With r²SCAN, we obtain for CoNiZnAl (F-43m, cubic) an intensity reflection coefficient at 450 nm of 45 %, an intensity reflection coefficient at 550 nm of 55 %, an intensity reflection coefficient at 633 nm of 62 % and an intensity reflection coefficient at 650 nm of 62 %.
Calculations on C4H3N5O3 (P2_1/c, monoclinic) with r2SCAN+rVV10 shifted to the HSE06 gap yield a n at 589 nm along the indicatrix axis 41° from the crystallographic c axis of 1.70, a RI at 589 nm (along b) of 2.14 and an index of refraction at 13° to the a-axis for a wavelength of 589 nm of 2.75.
Calculations on Zr2Co2Pd (P4/mbm, tetragonal) with r²SCAN yield a σ_abs/V for a small spherical nanoparticle in water at λ = 400–700 nm of 12 μm²/μm³ and a σ_abs/V for a small spherical nanoparticle in water at λ = 700–1350 nm of 4.1 μm²/μm³.
Calculations on C32H22CuN8O4S4 (P1, triclinic) with HSE yield a magnitude of the largest Cu magnetic moment within atomic spheres of 0.47 Bohr magnetons.
With r²SCAN, we obtain for La4Sb3O4 (Amm2, orthorhombic) an imaginary part of the interband dielectric function at 3 eV of 5.8 and an imaginary part of the interband dielectric function at 5 eV of 5.6.
Calculations on RbBaPaS4 (I4mm) with r2SCAN+rVV10 yield an average volume per atom of 31.2 Å³/atom.
With HSE, we obtain for Rb3KF4 (Pm-3m, cubic) a calculated lowest direct bandgap of 7.66 eV and a calculated SOC-corrected band gap of 7.65 eV.
With r²SCAN, we obtain for Y2AuSi2 (P4/mbm, tetragonal) an enthalpy of formation of -0.84 eV atom⁻¹.